| Compound | Space group | System | Method | Remark | Formation enthalpy [eV per atom] |
|---|---|---|---|---|---|
| LaTlSe2 | R-3m | - | LDA | - | -1.37 |
| Nb3InO9 | P6mm | - | optB88-vdW | doubtful: it includes the strain energy of another functional's geometry | -2.38 |
| TiGeO4 | P21/c | - | PBEsol | - | -2.43 |
| Zn3HfRh8 | P3m1 | - | HSE06 | - | -0.29 |
| ScPTe | P4/nmm | - | PET-OMAD-S (machine-learned potential) | - | -1.03 |
| SrNi4O8 | R-3m | - | SCAN+rVV10 | doubtful: it includes the strain energy of another functional's geometry | -1.51 |
| ZnBi2S4 | P-3m1 | - | PBEsol+D3(BJ) | doubtful: it includes the strain energy of another functional's geometry | -0.37 |
| Lu3CuO6 | P-1 | - | r²SCAN+D3(BJ) | doubtful: it includes the strain energy of another functional's geometry | -3.11 |
| FeMn2Pt3 | P3m1 | - | optPBE-vdW | not the ground state; doubtful: it includes the strain energy of another functional's geometry | -0.04 |
| ordered ZrSi0.5Ge0.5O4 | I-4m2 | - | r2SCAN | - | -3.14 |
| TaPt2S3Se3 | P3m1 | - | optB88-vdW | doubtful: it includes the strain energy of another functional's geometry | -0.60 |
| SrWF6 | R-3m | - | LDA | doubtful: it includes the strain energy of another functional's geometry | -3.05 |
| Pd2BiTe | P-6m2 | - | r²SCAN+SOC | doubtful: it includes the strain energy of another functional's geometry | -0.32 |
| ordered SnSe0.8Te0.2 | I4/mmm | - | r2SCAN | - | -0.36 |
| AlGaNAs | Pmm2 | Pmm2 chemical order, 44% hetero-pairs | HSE06 | doubtful: it includes the strain energy of another functional's geometry | -0.43 |
| WHfS2Se2 | P3m1 | - | SCAN | doubtful: it includes the strain energy of another functional's geometry | -0.96 |